First-principles data

The point defect Taᵢ in monoclinic HfO₂ (No. 14) (q = -1) was studied in DFT-r2SCAN (remark: such values missed their lab check, which had only other elements; the frozen core may make Hf's shifts 10 to 20% too large), where its initial-state Hf 4f binding-energy shift from the perfect crystal (one atom 2.6 Å from the defect's centre, the lower in value of 2 sorts there) equals -1.21 eV, its initial-state Hf 4f binding-energy shift from the perfect crystal (one atom 2.6 Å from the defect's centre, the higher in value of 2 sorts there) equals -1.03 eV, its initial-state Hf 4f binding-energy shift from the perfect crystal (one atom 2.8 Å from the defect's centre, the lower in value of 2 sorts there) equals -0.76 eV, its initial-state Hf 4f binding-energy shift from the perfect crystal (one atom 2.8 Å from the defect's centre, the higher in value of 2 sorts there) equals -0.57 eV, its initial-state Hf 4f binding-energy shift from the perfect crystal (one atom 3.0 Å from the defect's centre, the lower in value of 2 sorts there) equals -0.65 eV and its initial-state Hf 4f binding-energy shift from the perfect crystal (one atom 3.0 Å from the defect's centre, the higher in value of 2 sorts there) equals -0.19 eV.